Calculated properties

## (100)-oriented CoPtCu2 surface in #119, 7.4 Å film
DFT-r2SCAN results
remark: doubtful
DOS within ~0.2 eV of E_F: 0.453 states/eV per atom
spin polarization P close to the Fermi level: -44.05 %

## (100)-oriented Pd8Au2Te surface in #12, 6.9 Å film
BLYP results
DOS within ~0.2 eV of E_F: 0.755 states/eV per atom

## ordered HfS0.5Te1.5 in #12, nanosheet, 3 layers
DFT (LDA) results
DOS within ~0.2 eV of E_F: 0.205 states/eV per atom

## V5W4Ru, (101) film, about 9 Å thick ({510} on the underlying cubic axes), with Ta for the outermost V
HISS results
DOS within ~0.2 eV of E_F: 0.468 states/eV per atom

## (10-10)-oriented CaY3 surface in #194, 12.6 Å film
MGGAC results
DOS within ~0.2 eV of E_F: 1.818 states/eV per atom

## MgNi5P2 in #71
BEEF-vdW results
DOS within ~0.2 eV of E_F: 0.593 states/eV per atom

## (11-20)-oriented TiMo2RuN4 surface in #164, 4.3 Å film
DFT-HSE06 results
DOS within ~0.2 eV of E_F: 0.393 states/eV per atom

## NiCuTe, film, in (001) orientation,, about 12 Å thick (on the ordered crystal's own axes), with Mn for the outermost Cu
DFT-PBEsol results
DOS within ~0.2 eV of E_F: 0.476 states/eV per atom
spin polarization P close to the Fermi level: 6.08 %
maximum site-projected spin moment: 3.765 Bohr magnetons

## Ca3ZnAl3Ge2 in P-62m, (10-10) surface, 18.1 Å film
DFT-HSE06 results
DOS within ~0.2 eV of E_F: 0.268 states/eV per atom

## ordered Hf0.5Zr0.5Ag, film, in (110) orientation,, about 7 Å thick, with Lu for the outermost Zr
HISS results
DOS within ~0.2 eV of E_F: 0.658 states/eV per atom

## (11-20)-oriented CrIr surface in #187, 4.0 Å film
DFT (LDA) results
remark: doubtful: the result may owe much to the strain of another method's geometry
DOS within ~0.2 eV of E_F: 1.593 states/eV per atom
spin polarization P close to the Fermi level: 12.91 %
maximum site-projected spin moment: 3.403 Bohr magnetons

## CoPd4Ni3 in P3m1, (11-20) surface, 5.3 Å film
DFT-r2SCAN results
DOS within ~0.2 eV of E_F: 1.019 states/eV per atom
spin polarization P close to the Fermi level: -57.28 %
maximum site-projected spin moment: 2.194 Bohr magnetons

## (010)-oriented Zr2IrP surface in #11, 5.7 Å film
DFT (LDA) results
DOS within ~0.2 eV of E_F: 0.912 states/eV per atom

## (010)-oriented Hf3PTe3 surface in #11, 7.6 Å film
DFT-r2SCAN results
remark: doubtful
DOS within ~0.2 eV of E_F: 0.437 states/eV per atom

## CaIrFeGe2 in #119
DFT-r2SCAN results
DOS within ~0.2 eV of E_F: 0.560 states/eV per atom
spin polarization P close to the Fermi level: -7.14 %
maximum site-projected spin moment: 2.076 Bohr magnetons

## Ba2LaAg6, film, in (10-10) orientation,, about 7 Å thick ({11-20} on the underlying hexagonal axes), with Au for the outermost Ag
DFT-PBEsol results
remark: doubtful
DOS within ~0.2 eV of E_F: 0.680 states/eV per atom

## (010)-oriented Ba6IrO2 surface in #12, 4.4 Å film
DFT-PBEsol results
DOS within ~0.2 eV of E_F: 0.778 states/eV per atom

## (11-20)-oriented Co5Cu2 surface in #166, 6.2 Å film
r2SCAN+rVV10 results
DOS within ~0.2 eV of E_F: 0.673 states/eV per atom
spin polarization P close to the Fermi level: -58.36 %
maximum site-projected spin moment: 2.106 Bohr magnetons

## TiTa in P4/nmm
DFT-HSE06 results
DOS within ~0.2 eV of E_F: 1.419 states/eV per atom
avg. Fermi velocity v_F: 4.010 10⁵ m/s

## ScZrN2 in #123
HLE17 results
DOS within ~0.2 eV of E_F: 0.249 states/eV per atom
avg. Fermi velocity v_F: 7.954 10⁵ m/s

## (100)-oriented Sr2Pd2Bi3 surface in #12, 10.6 Å film
v2-sregTM results
DOS within ~0.2 eV of E_F: 0.277 states/eV per atom

## Nb3SiN in Cmcm
DFT-r2SCAN results
DOS within ~0.2 eV of E_F: 0.394 states/eV per atom

## (11-20)-oriented BaIrO3 surface in #186, 11.4 Å film
DFT-HSE06 results
DOS within ~0.2 eV of E_F: 0.146 states/eV per atom

## TaH2 in Fm-3m, (111) surface, 15.6 Å film
DFT (LDA) results
DOS within ~0.2 eV of E_F: 0.356 states/eV per atom

## (0001)-oriented Ag3Sn surface in #194, 9.5 Å film
rev-vdW-DF2 results
DOS within ~0.2 eV of E_F: 0.262 states/eV per atom

## (10-10)-oriented Sc4PtNi2Au surface in #166, 5.3 Å film
HSE03 results
DOS within ~0.2 eV of E_F: 0.644 states/eV per atom

## (010)-oriented CaZr5N6 surface in #12, 4.9 Å film
DFT (LDA) results
remark: doubtful
DOS within ~0.2 eV of E_F: 0.413 states/eV per atom

## (110)-oriented IrNiCu2 surface in #99, 5.5 Å film
HSE12s results
DOS within ~0.2 eV of E_F: 0.715 states/eV per atom

## Ca4RhAg3 in R-3m, (10-10) surface, 4.4 Å film
DFT-HSE06 results
remark: doubtful
DOS within ~0.2 eV of E_F: 0.475 states/eV per atom

## (110)-oriented Ta5Ru surface in #123, 9.1 Å film
DFT-HSE06 results
DOS within ~0.2 eV of E_F: 0.768 states/eV per atom

## (110)-oriented VPdAu surface in #107, 5.8 Å film
DFT-HSE06 results
DOS within ~0.2 eV of E_F: 0.396 states/eV per atom

## (100)-oriented Zr2ZnIn surface in #139, 6.5 Å film
BEEF-vdW results
DOS within ~0.2 eV of E_F: 1.164 states/eV per atom